Calculated properties

r²SCAN+rVV10 run on TlCdSbTe3 (space group Cc) finished: net magnetic moment μ = 0.00 μB per atom
r²SCAN+rVV10 run on orthorhombic Cl2 N2 Ti1 Zr1 (space group Pmm2, orthorhombic) finished: net magnetic moment μ = 0.00 μB per atom
DFT (r2SCAN) run on Sn3Ir2Te3 (space group R-3) finished: net magnetic moment μ = 0.00 μB per atom
DFT-PBE run on Li2Nb3B4O3 (space group P-3m1) finished: net magnetic moment μ = 0.02 μB per atom